crystal; symmetry; theory; volume [Å³ per atom]
GdZr4C5; P4/nmm; r2SCAN; 13.7